## Ba$_{2}$Ca$_{2}$IBr$_{7}$ [#8]
HSE06+D3(BJ) results
formation energy: -2.46 eV per atom

## BiGaO3 [Pcca], +1.5% biaxial strain in the (010) plane
B1WC results
calculated band gap: 3.01 eV

## TiN [P-62m]
SevenNet-0 (machine-learned potential) results
formation energy: -1.41 eV per atom
expt.: TiN (cubic, Fm-3m): formation enthalpy = -338 kJ/mol (298 K)

## Cu$_{2}$ZnCdV$_{2}$O$_{8}$ [#12], +4.5% isotropic strain within the (001) plane
r²SCAN results
longest distance from Zn to its first shell of neighbours: 2.169 Å
strain normal to the (001) plane: -4.129 %

## BaMgAg$_{2}$Al$_{2}$ [#164]
PET-MAD-S 1.6 (machine-learned potential) results
shear modulus (Hill average): 25.70 GPa
Young's modulus (Hill average): 65.81 GPa
elastic constant C11: 103.8 GPa
elastic constant C12: 37.62 GPa
elastic constant C13: 22.95 GPa
elastic constant C33: 81.51 GPa

## CaBiO$_{3}$ [#146], P = 10 GPa
r²SCAN results
change in volume: -8.557 %

## Ga2AlSb3 [I-4m2], +1.2% uniaxial strain along [100]
GGA-PBEsol results
energy relative to the unstrained cell: 0.965 meV/atom
uniaxial stress, positive in tension: 0.929 GPa

## LiZrRuAs [#216]
GGA-PBEsol results
formation energy: -0.63 eV per atom

## CsK$_{2}$F$_{3}$ [#164]
LDA results
volume: 19.7 Å³ per atom

## K$_{6}$Zn$_{3}$O [#12], at the lattice parameters of K$_{6}$Hg$_{3}$O
GGA-PBEsol results
mean distance to the nearest neighbour: 2.555 Å
mean distance from the Zn site to its first shell of neighbours: 2.462 Å

## BaMoSbO$_{6}$ [#149]
r²SCAN results
remark: without LO-TO splitting
highest zone-center phonon frequency: 695 cm⁻¹

## SnGeSeTe [#99]
SOGGA11 results
formation energy: -0.25 eV per atom

## MnFeAl$_{2}$ [#123], -1% isotropic strain within the (100) plane
MACE-MPA-0 (machine-learned potential) results
lowest optical phonon at the zone centre (negative if imaginary): 184.4 cm⁻¹

## PbCu2SiSe2Te2 [C2]
GGA-PBEsol results
remark: without LO-TO splitting
highest zone-center phonon frequency: 375 cm⁻¹

## Mo$_{2}$IrRh [#123], +0.8% isotropic strain within the (001) plane
PBEsol+SOC results
density of states within about 0.2 eV of the Fermi level: 0.542 states/eV per atom
mean Fermi velocity: 6.586 10⁵ m/s

## MgLi$_{2}$SnTe$_{4}$ [#82], P = 1 GPa
DD-r2SCANH results
calculated smallest direct gap: 2.670 eV